* Cs2S (space group P63/mmc): r²SCAN+rVV10 net magnetic moment μ 0.00 Bohr magnetons per atom
* rhombohedral mercury cadmium telluride HgCdTe₂ (space group R3̄m): r²SCAN+rVV10 net magnetic moment μ 0.00 Bohr magnetons per atom
* trigonal molybdenum gallium boride MoGaB (space group P3̄m1): r2SCAN meta-GGA net magnetic moment μ 0.00 Bohr magnetons per atom
* monoclinic Mn₃SiO₈ (space group P2/m): r²SCAN+U net magnetic moment μ 0.00 Bohr magnetons per atom
* orthorhombic magnesium zinc oxide Mg₂ZnO₃ (space group Imm2): r2SCAN meta-GGA net magnetic moment μ 0.00 Bohr magnetons per atom
* rhombohedral MgCN₂ (space group R3̄m): r2SCAN meta-GGA net magnetic moment μ 0.00 Bohr magnetons per atom
* trigonal B₆OS₆ (space group P3̄m1): r²SCAN+rVV10 net magnetic moment μ 0.00 Bohr magnetons per atom
* monoclinic lanthanum niobium sulfide LaNbS₄ (space group P2/c): r²SCAN+rVV10 net magnetic moment μ 0.00 Bohr magnetons per atom
* VWN3 (space group Pmc21): r²SCAN+rVV10 net magnetic moment μ 0.00 Bohr magnetons per atom
* tetragonal BeB₂CN₄ (space group I4̄2m): r2SCAN meta-GGA net magnetic moment μ 0.00 Bohr magnetons per atom
* orthorhombic FeP₃N₆ (space group Ibam): r²SCAN+rVV10 net magnetic moment μ 0.50 Bohr magnetons per atom
* trigonal indium titanium tungsten nitride InTiWN₂ (space group P3m1): r2SCAN meta-GGA (remark: the magnetic order is undecided) net magnetic moment μ 0.00 Bohr magnetons per atom